fluorinated monoclinic HfO2(-111), with 18.3 F per nm², surface F atom (bonded to Hf, and to Hf of the adsorbate; 0.3 Å below the adsorbate-free surface's top heavy atom) beside intact adsorbed Hf(NMe2)4, coverage 0.76 per nm² | r²SCAN+rVV10 (remark: the surface is metastable, as it has a lower form; a bond of the surface opens) | bond length F-Hf: 2.02 Å | bond length F-Hf (to the adsorbate): 2.49 Å